{"formula": "VFe", "sg": "R-3m, #166", "expt.": "VFe (CuZn type, Pm-3m): saturation moment per atom = 0.49 μB (0 K, ordered state)", "xc": "DFT (PBEsol)", "magnetic moment [μB per atom]": 0.39}